| Compound | Symmetry | Theory | Result |
|---|---|---|---|
| ordered RbI0.5Cl0.5 | Amm2, No. 38 | PET-OMAD-S (machine-learned potential) | polycrystalline shear modulus in the Voigt-Reuss-Hill approximation 5.62 GPa; Hill Young's modulus EH 14.59 GPa; highest zone-center phonon frequency of the computed cell 111.2 1/cm; mixing energy relative to RbI and RbCl in the P63/mmc structure 20.15 meV per atom; isotropic Poisson ratio (VRH) 0.298; longitudinal acoustic velocity (polycrystalline average) 2.417 km/s |
| Li2CaSi | F-43m | PBEsol | polycrystalline shear modulus in the Voigt-Reuss-Hill approximation 17.40 GPa; Hill Young's modulus EH 45.13 GPa; single-crystal elastic constant C11 53.38 GPa; single-crystal elastic constant C12 28.81 GPa; single-crystal elastic constant C44 21.98 GPa |
| FeRhSi2 | P4/mmm, No. 123 | MACE-MPA-0 (machine-learned potential) | polycrystalline shear modulus in the Voigt-Reuss-Hill approximation 71.12 GPa; Hill Young's modulus EH 196.6 GPa; single-crystal elastic constant C11 396.9 GPa; single-crystal elastic constant C12 227.9 GPa; single-crystal elastic constant C13 226.5 GPa; single-crystal elastic constant C33 353.9 GPa |
| MgSnN2 | P3m1, No. 156 | LDA | polycrystalline shear modulus in the Voigt-Reuss-Hill approximation 60.01 GPa; Hill Young's modulus EH 156.2 GPa; single-crystal elastic constant C11 231.0 GPa; single-crystal elastic constant C12 100.8 GPa; single-crystal elastic constant C13 77.93 GPa; single-crystal elastic constant C33 209.6 GPa |